With DFT-HSE06, we obtain for a (001) slab of PtS2 (Fd-3m) (5.0 Å film) (remark: doubtful: it includes the strain energy of another functional's geometry) a specific surface energy of 0.9 J m⁻².

With MS-B86bl, we obtain for a (010) slab of Ag2GeHgSSe3 (Cm) (4.1 Å film) (remark: doubtful: it includes the strain energy of another functional's geometry) a specific surface energy of 0.2 J m⁻².